With r2SCAN meta-GGA, we obtain for MgNiAl in Imma a resistivity × MFP, worst axis of 24.0 ×10⁻¹⁶ Ω m².

Calculations on Tm2Co3Ga9 in Cmcm with r2SCAN meta-GGA yield a resistivity × MFP, worst axis of 39.7 ×10⁻¹⁶ Ω m².